Formula  Symmetry  Case  Theory  Remark  Result
Ta3Al2C  P4132  Mo substituting for Ta, 1 in 12  r2SCAN  doubtful  substitution energy 0.6 eV
MoCu  P4/mmm  (110) surface, 7.2 Å film  r2SCAN+rVV10  -  density of states within about 0.2 eV of the Fermi level 0.833 states/eV per atom